| Crystal | Symmetry | System | Functional | Cell volume per atom [Å³/atom] |
|---|---|---|---|---|
| tetragonal ordered Rb₀.₅Li₀.₅Cl | P4/nmm | +2.4% uniaxial strain along [001] | DFT (PBEsol) | 25.8 |